Computed values

formula  symmetry  theory  heat of formation [eV/atom]
trigonal In2Ga3AuSb6  P3m1  PET-OMAD-S (machine-learned potential)  -0.02